crystal, theory, remark, diffusion barrier of the Mn_CuV_Cu pair along [1-10] [eV], diffusion barrier of the Mn_CuV_Cu pair along [11-6] [eV], barrier to manganese migration by an interstitial or interstitialcy mechanism along [1-10] [eV], barrier to manganese migration by an interstitial or interstitialcy mechanism along [11-6] [eV]
Mn diffusion along the Σ19 (331)[1-10] symmetric tilt grain boundary in fcc Cu, r2SCAN, this method missed its lab check, 0.83, 1.05, 0.78, 1.13